First-principles data

Q: What does r2SCAN on r2SCAN+rVV10 geometries give for a free-standing (100) film of 6 cation layers cut from polar orthorhombic (Pca21) ZrO2 (polar axis c, 1×2 cell, bare, doped with 1 Sr for Zr and 1 O vacancy per 51 Å² cell, dopants in the outermost cation layer) (remark: the same calculation in r2SCAN+rVV10 missed its lab check; the doped film is only metastable with the dopants in the middle)?
A: The segregation energy from the film's middle (negative if favorable) is -1.843 eV per Sr.

Task: estimate the PBEsol on r2SCAN+rVV10 geometries result for a free-standing (-111) slab of monoclinic (P21/c) Hf0.5Zr0.5O2 with 6 cation layers (Hf and Zr in alternate planes, bare, doped with 1 Sr for Hf and 1 O vacancy per 44 Å² cell, dopants in the outermost cation layer) (remark: the same calculation in r2SCAN+rVV10 missed its lab check).
Answer: segregation energy from the film's middle (negative if favorable) -2.426 eV per Sr